First-principles data

transition-state theory on ωB97M-V//r²SCAN+rVV10 predicts that the reaction Ge-H* + Si2H6 → Ge-SiH2(SiH3)* + H2 on Ge(100)-(2×1), with one H on each dimer atom (1.28 nm² cell, gas at 10 Pa) (remark: not checked against measurements; other bonds change too) has a log10 of the desorption rate constant of the gaseous product in s⁻¹ at 250 °C of 12.6.
transition-state theory on r²SCAN+rVV10 predicts that the reaction Mo(cht)(CO)2* + H2 → Mo(cht)(CO)2(H2) (which leaves the surface) on β-Si3N4(0001) with 6.0 OH and 6.0 NH per nm², carrying the product of Mo(cht)(CO)3 → Mo(cht)(CO)2* + CO (1.50 nm² cell, gas at 10 Pa) (remark: not checked against measurements; the precursor's own reaction is doubtful; the slab has a lower form) has a log10 of the desorption rate constant of the gaseous product in s⁻¹ at 250 °C of 12.0 and a log10 of the reaction probability at 250 °C of -7.7.
transition-state theory on optB88-vdW//r²SCAN+rVV10 predicts that the reaction Si-H* + MoCl5 → Si-Cl* + MoHCl4 at a full inhibitor layer of (dimethylamino)trimethylsilane (bound by SiMe3(NMe2) + H* → SiC3H9* + C2H7N; 3.4 per nm²), less one molecule per cell, on Si(100)-(2×1), with one OH and one H on each dimer, and every OH on the same side of the row (1.18 nm² cell, gas at 10 Pa) (remark: not checked against measurements; with estimated vibrations) has a log10 of the desorption rate constant of the gaseous product in s⁻¹ at 400 °C of 12.8.
transition-state theory on rev-vdW-DF2//r²SCAN+rVV10 gives the reaction Ge-H* + B2H6 → Ge-B2H5* + H2 on H/Si₀.₅Ge₀.₅(100)-(2×1) (two H per dimer, one on each atom) (1.22 nm² cell, gas at 10 Pa) (remark: not checked against measurements; one random arrangement of the alloy; other bonds change too) a log10 of the desorption rate constant of the gaseous product in s⁻¹ at 250 °C of 12.1.
transition-state theory on HSE06-D3(BJ)//r²SCAN+rVV10 predicts that the reaction [C3H7O]* + HfCl4 → Cl* + [C3H7O]HfCl3 at a full inhibitor layer of isopropanol (bound by iPrOH + OH* → C3H7O* + H2O; 5.0 per nm²) on a-HfO₂ with a surface OH coverage of 6.7 per nm² (1.19 nm² cell, gas at 10 Pa) (remark: not checked against measurements; one patch of a glass that a learned potential made; other bonds change too; with estimated vibrations) has a log10 of the desorption rate constant of the gaseous product in s⁻¹ at 250 °C of 12.2.
transition-state theory on r²SCAN+rVV10 gives the reaction MoO2(acac)* + H2 → MoHO2* + Hacac on amorphous Ta₂O₅ carrying chemisorbed O-MoO₂(acac)* (from MoO₂(acac)2 + O-H*, Hacac eliminated), 4.7 OH per nm² (1.27 nm² cell, gas at 10 Pa) (remark: not checked against measurements; one patch of a glass that a learned potential made; the precursor's own reaction is doubtful; the reference surface relaxed to a lower form; the slab has a lower form) a log10 of the desorption rate constant of the gaseous product in s⁻¹ at 250 °C of 4.3 and a log10 of the reaction probability at 250 °C of -15.1.
transition-state theory on r²SCAN+rVV10 gives the reaction C6H11O* + H* → C6H12O at a full inhibitor layer of 3-hexyne (bound by hexyne + H* → C6H11*; 2.7 per nm²) on amorphous WO3 with 4.1 OH per nm² (a model of tungsten's native oxide) (1.46 nm² cell) (remark: this method missed its lab check on layers' densities and losses; one patch of a glass that a learned potential made) a log10 of the desorption rate constant of the gaseous product in s⁻¹ at 250 °C of 5.1.
transition-state theory on HSE06-D3(BJ)//r²SCAN+rVV10 predicts that the reaction O-H* + Ir(acac)3 → O-Ir(acac)2* + Hacac (Ir(acac)3 = tris(acetylacetonato)iridium) at a full inhibitor layer of (dimethylamino)trimethylsilane (bound by SiMe3(NMe2) + H* → SiC3H9* + C2H7N; 2.8 per nm²), less one molecule per cell, on a-SiO₂ with a surface OH coverage of 4.1 per nm² (1.45 nm² cell, gas at 10 Pa) (remark: not checked against measurements; one patch of a glass that a learned potential made; the slab has a lower form; with estimated vibrations) has a log10 of the desorption rate constant of the gaseous product in s⁻¹ at 250 °C of 12.3.
transition-state theory on optB88-vdW//r²SCAN+rVV10 predicts that the reaction [O]* + Ru(tmm)(CO)3 → [O]Ru(tmm)(CO)2* + CO (Ru(tmm)(CO)3 = tricarbonyl(trimethylenemethane)ruthenium) at a full inhibitor layer of acetic acid (bound by AcOH → C2H3O* + O* + ½ H2; 3.9 per nm²), less one molecule per cell, on clean molybdenum (110) surface (1.54 nm² cell, gas at 10 Pa) (remark: not checked against measurements; with estimated vibrations) has a log10 of the desorption rate constant of the gaseous product in s⁻¹ at 250 °C of -0.2.
transition-state theory on rev-vdW-DF2//r²SCAN+rVV10 predicts that the reaction [C4H9O3P]H* + Ru(EtCp)2 → [C4H9O3P]Ru(EtCp)* + EtCpH (Ru(EtCp)2 = bis(ethylcyclopentadienyl)ruthenium) at a full inhibitor layer of butylphosphonic acid (bound by BuPO3H2 + OH* → PC4H10O3* + H2O; 3.4 per nm²) on a-TiO₂ with a surface OH coverage of 4.1 per nm² (1.46 nm² cell, gas at 10 Pa) (remark: not checked against measurements; one patch of a glass that a learned potential made; with estimated vibrations) has a log10 of the desorption rate constant of the gaseous product in s⁻¹ at 250 °C of 6.2.
transition-state theory on r²SCAN+rVV10 predicts that the reaction C2H5O* → C2H4 + O* + H* at a full inhibitor layer of ethanol (bound by EtOH → C2H5O* + ½ H2; 6.7 per nm²) on clean TiN(100) (1.78 nm² cell) (remark: this method missed its lab check on layers' densities and losses; with estimated vibrations) has a log10 of the desorption rate constant of the gaseous product in s⁻¹ at 250 °C of 12.5.